Calculated properties

WN [Pm-3m], Ar at a vacancy trap on the W sublattice, Ar in V_W (3 W, 7 N nearby), displaced host N, solution energy with vacancy formation, μ_Ar = Ar gas, μ_W = elemental W
functional: r2SCAN+rVV10 on rescaled r2SCAN geometries
remark: not checked against measurements
E_sol (no ZPE): 7.44 eV
dissolution energy with r2SCAN zero-point correction: 7.49 eV

clean Ta(110), Cl atom (bonded to 3 Ta of the surface; one of 4 alike) of reacted MoCl5 (split into Mo (on Ta) and 5 × Cl (on Ta)), 0.81 nm⁻² coverage
functional: r2SCAN ΔSCF on r2SCAN+rVV10 geometries
remark: not checked against measurements; other products may be lower
Cl 2p3/2 binding energy shift relative to Cl bonded to H in gas-phase HCl (work function of the adsorbate-free surface added): -2.91 eV
Cl 2p3/2 BE shift, initial-state part (adsorbate-free surface WF added, reference: Cl bonded to H in gas-phase HCl): 1.33 eV
electronic relaxation part of the work-function-corrected chlorine 2p3/2 XPS shift vs. Cl attached to H in HCl vapour (Φ of the adsorbate-free surface added): -4.24 eV